Simulation summary

formula & space group & system & method & formation energy from the elements [eV/atom] \\
\hline
La2MoO6 & C2/c & no spin & r²SCAN & -2.97 \\